Simulation summary

- Hf₂AuAg in Pmma: PET-OMAD-S (machine-learned potential) polycrystalline shear modulus in the Voigt-Reuss-Hill approximation 60.42 GPa, Young's modulus (Voigt–Reuss–Hill average) 157.7 GPa, Poisson's ratio ν_H in the Hill approximation 0.305, polycrystalline longitudinal elastic wave velocity v_l 3.840 km s⁻¹, aggregate shear-wave velocity V_S 2.034 km s⁻¹, elastic Debye temperature θ_D 254.5 K